- Cu2ZnIn2Se2S3 (space group Cm, #8): SG4 (remark: doubtful: it includes the strain energy of another functional's geometry) energy relative to the composition-weighted average of Cu2ZnIn2Se5 and Cu2ZnIn2S5 in their Cm forms 6.807 meV/atom
- Cu2ZnIn2Se4S (space group Cm): HSE (remark: doubtful: it includes the strain energy of another functional's geometry) energy relative to the composition-weighted average of Cu2ZnIn2Se5 and Cu2ZnIn2S5 in their Cm forms 3.950 meV/atom